At the r2SCAN ΔSCF on r2SCAN+rVV10 geometries level, an F atom (bonded to C, and to Mo of the surface; one of 2 alike) of intact adsorbed CF3 on adsorbate-free Mo (110) facet (at a coverage of 0.89/nm²) (remark: its lab check passed, but had no case like this) shows an E_B(F 1s) (E_F = 0, calibrated to one experimental line) of 686.36 eV.

According to r2SCAN ΔSCF on r2SCAN+rVV10 geometries, an F atom (bonded to C; one of 2 alike) of intact adsorbed CF3 on clean C54 TiSi₂(001) surface (at a coverage of 0.64/nm²) (remark: its lab check passed, but had no case like this; the thin slab distorts; the surface is metastable, as it has a lower form) has an E_B(F 1s) (E_F = 0, calibrated to one experimental line) of 688.04 eV.